First-principles data

Compound & System & Functional & Remark & Bader charge of that O [e] \\
\hline
O interstitial in an amorphous In-Zn mixed oxide (In:Zn = 1:3 by moles of metal) & charge state -1, O–Zn bond lengths 1.97, 2.02 and 2.03 Å & DFT-r2SCAN & a learned potential made the glass & -0.93 \\